DFT results

## tetragonal PbSnBe2As4 [I-4, no. 82], at 2 gigapascals
HSE06 hybrid DFT results
change in volume: -2.817 %

## tetragonal InAgAuCo [I-4m2, no. 119], at 1.5 gigapascals
GGA-PBEsol results
change in volume: -1.070 %

## trigonal CrW2Se4Te2 [P3m1, no. 156], at 6 gigapascals
r2SCAN+rVV10 results
change in volume: -9.838 %

## hexagonal ordered Mo0.5W0.5N [P-6m2, no. 187], at 10 gigapascals
r2SCAN meta-GGA results
change in volume: -2.477 %

## tetragonal CH4N2Se [P4/nmm, no. 129], at 2 gigapascals
HSE06+D3 results
change in volume: -8.463 %

## tetragonal Co2CeBaO6 [P4/mmm, no. 123], at 2 gigapascals
GGA-PBEsol results
change in volume: -1.594 %

## rhombohedral GeI3 [R-3, no. 148], at 2 gigapascals
HSE06+D3 results
change in volume: -19.53 %

## B8 BeSe, at 6 gigapascals
HSE06 hybrid DFT results
change in volume: -5.438 %